First-principles data

At the RPBE molecular dynamics level, one impact of a neutral 25 eV Ne atom on ML MoS2 (θ = 0°, trajectory passing 1.44 Å from one outermost S and 1.89 Å from a second outermost S, substrate at 0 K) (remark: not checked against measurements; one trajectory, not a mean) shows a kinetic energy of the transmitted Ne of 3.80 eV and a share of its energy that the transmitted Ne keeps of 15.2 %.